Bi₁₄Zr₂₁CsN₁₄ (R3̄) by r2SCAN -> net moment 0.0 μB per atom